DFT results

When In3Ga4P7 in R3m is calculated with PET-OMat-S (machine-learned potential), the formation energy is -0.31 eV/atom.

When tetragonal CuSnPF in P4/mmm is calculated with PBE (remark: without LO-TO splitting), the top zone-centre optical mode is 365 1/cm.

When monoclinic Sn₄S₅Se₂Te in Cm (+2.25% (001) biaxial strain, out-of-plane dimension fixed) is calculated with PBEsol, the ΔE vs. the undeformed cell is 7.032 meV/atom and the mean biaxial stress (tension positive) is 1.954 GPa.

We ran PBEsol on tetragonal CuAuHf₂Si₄ in P4̄m2 and found that its formation energy is -0.51 eV/atom.

We ran GFN1-xTB (tight binding) on orthorhombic Ge₂Si in Pmn2₁ (uniaxially strained by -4.5% along [001]) and found that its ΔE vs. the undeformed cell is 10.40 meV/atom and its longitudinal stress in uniaxial tension (+) or compression (−) is -2.929 GPa.

When orthorhombic MoW₃S₈ in Imm2 (uniaxially strained by -1% along [100]) is calculated with GFN1-xTB (tight binding) (remark: doubtful), the CBM effective mass is 1.34 m₀.

We ran PBE+D3(BJ) on trigonal CaPb₂I₆ in P3m1 ((0001)-plane biaxial strain: -0.75%) and found that its directionally averaged hole effective mass (harmonic mean) is 0.918 m₀, its ΔE vs. the undeformed cell is 0.441 meV/atom and its mean biaxial stress (tension positive) is -0.218 GPa.

We ran Stillinger-Weber (force field) on a sheet of WSSe (-0.75% biaxial strain in its plane) and found that its lowest optical-branch frequency at the BZ center (negative for an imaginary mode) is 201.6 1/cm.